DFT results

Q: What does r2SCAN give for Rb2CaThO4 [P2/m] (biaxial ε_∥ = +1.2%, (010) plane) (remark: without LO-TO splitting)?
A: The maximum zone-center phonon frequency (no LO-TO splitting) is 521 1/cm.

Task: estimate the HSE06 result for K2PbHfTe4 [P2/m] (at 2 GPa) (remark: without LO-TO splitting).
Answer: maximum zone-center phonon frequency (no LO-TO splitting) 167 1/cm

Task: estimate the r2SCAN result for KLiCu2Br4 [I222] (remark: without LO-TO splitting).
Answer: maximum zone-center phonon frequency (no LO-TO splitting) 303 1/cm

Task: estimate the PET-MAD-S 1.6 (machine-learned potential) result for Pt5InGe [P4/mmm] (remark: without LO-TO splitting).
Answer: maximum zone-center phonon frequency (no LO-TO splitting) 226 1/cm

Task: estimate the r2SCAN result for B20 RuGe (+1% strain along [110], no Poisson relaxation) (remark: without LO-TO splitting).
Answer: maximum zone-center phonon frequency (no LO-TO splitting) 297 1/cm

Task: estimate the HSE12s result for MgY3N [Pmmm] (remark: without LO-TO splitting).
Answer: maximum zone-center phonon frequency (no LO-TO splitting) 368 1/cm

Q: What does r2SCAN give for Cd3Zn2S5 [R3m] (remark: without LO-TO splitting)?
A: The maximum zone-center phonon frequency (no LO-TO splitting) is 335 1/cm.

Task: estimate the r2SCAN+D3(BJ)-ATM result for CsIBr6 [R-3m] (remark: without LO-TO splitting).
Answer: maximum zone-center phonon frequency (no LO-TO splitting) 190 1/cm